Computed values

Compound & Symmetry & Method & Remark & Result \\
\hline
KSrBi2 & P4/mmm & r2SCAN & - & mass per unit volume 5.88 g/cc; formation energy ΔE_cp relative to the most competing phases 36 meV per atom; atomization energy per atom 2.52 eV per atom; density of states at the Fermi level 0.30 per eV per atom \\
Ruddlesden-Popper Sr3Cr2O7 & I4/mmm & r2SCAN & with most of the surface rearranged & elongation of the Wulff polyhedron 1; Wulff shape flatness 1.09; fraction of the Wulff shape covered by the predominant {hkl} family 39 %; ⟨γ⟩_Wulff 0.787 J m⁻²; formation energy of a 5 nm nanoparticle -2.674 eV per atom; equilibrium morphology sphericity 0.89 \\